Computed values

With GW (G₀W₀@PBE), we obtain for cubic Tl3VSe4 [I-43m] a theoretical lowest direct band-gap energy E_dir of 2.536 eV.